{"compound": "first transition state in the aqueous cleavage of the Si-O bond of Si(C(CH3)3)(OH)2-OSiH3 (a cluster model of a low-k film or a silane's monolayer) by H3PO4", "system": "3 further explicit waters, etchant at 1 mol/L, associative path; at this point: Si-O forms and H transfer", "method": "B3LYP-D4/C-PCM", "Si(central)–O(leaving) bond length [Å]": 1.633, "imag. freq. (abs. value) [1/cm]": 113, "length of the forming Si–O bond [Å]": 2.372, "bond angle between the attacking and departing groups [deg]": 79}
{"compound": "I transfer from adsorbed TiI4 to the surface, leaving adsorbed TiI3, on Si-terminated C54-TiSi2(111) already bearing 8.8 CH3 per square nanometer", "system": "1.36 nm² surface supercell", "method": "r2SCAN+rVV10//rev-vdW-DF2", "remark": "the same calculation in rev-vdW-DF2 missed its lab check on clean surfaces' barriers; the surface itself rearranges; the layer rearranges into a higher form than its reference, and a lower one may exist; may include a further rebuilding of the surface; it binds differently on the clean surface; the clean surface's value is doubtful", "coverage-induced shift of the transition-state energy from its clean-surface value, both relative to the gas phase [eV]": 1.88}